Calculated properties

La₃AgAl₃Ge₂ (No. 157), neutral Al vacancy, periodic cell with 27 atoms by DFT-HSE06 -> density of states within about 0.4 eV of the Fermi energy 0.366 states/eV per atom
Ti2MnSe3S3 (Cm) by DFT-r2SCAN (remark: doubtful: it includes the strain energy of another functional's geometry) -> mixing energy relative to Ti₂MnSe₆ and Ti₂MnS₆ in the C2/m structure -8.684 meV per atom
Cs₂PdTe₂(100) surface (No. 71), 8.1-Å-thick slab by DFT-HSE06 -> calculated lowest direct bandgap 0.952 eV
Co₅Te₆ (No. 148) by DFT-PBEsol -> incompressibility 115 GPa
Sr₂ScO₃F (No. 129), neutral Sr vacancy (5-fold site), 28-site supercell, all Δμ = 0 relative to the elemental phases by DFT-r2SCAN -> formation energy 9.08 eV
Pt₃S₂Te₄, nanosheet by DFT (LDA) -> ionization potential (IP) 4.94 eV
Sr2MgPd4Si3 (P-4m2) by DFT-PBEsol -> density of states within about 0.4 eV of the Fermi energy 0.521 states/eV per atom
V₃W₅(110) surface (No. 123), 4.4-Å-thick slab by DFT-HSE06 -> calculated electronic band gap 0.00 eV
Sr₂NiCuAs₂ (No. 187), neutral interstitial C, 24-site supercell, all Δμ = 0 relative to the elemental phases by DFT-HSE06 (remark: doubtful: it includes the strain energy of another functional's geometry) -> formation energy 2.65 eV
BeB2C2 (Pmmn), Hg substituting for B (site 3 of 3), 1 in 16 by DFT (LDA) (remark: doubtful: it includes the strain energy of another functional's geometry) -> ΔE_sub 8.03 eV
CoCuAl(100) surface (No. 11), 3.8-Å-thick slab by DFT-HSE06 -> electron work function 4.36 eV
Ag₅PO₄Se (No. 129), Sb on the P site, site fraction 1/4 by DFT-HSE06 -> calculated widest band gap in the vicinity of the Fermi level 1.155 eV, calculated energy gap between occupied and unoccupied states 1.155 eV
Zr3SiN (Cmcm), (100) surface, 5.1 Å film by DFT-PBEsol -> electron work function 3.36 eV
V₂MoTe₆ (No. 12), nanosheet, 2L by r2SCAN+D3(BJ) -> energy of cleavage 0.47 J m-2
CuI₂Br (No. 11) by GW (G₀W₀@r2SCAN) -> calculated electronic band gap 1.21 eV
Zr₅C₃N₂ (No. 12), Nb on the Zr site (site 3 of 3), site fraction 1/15 by mBEEF (remark: doubtful: it includes the strain energy of another functional's geometry) -> ΔE_sub 1.41 eV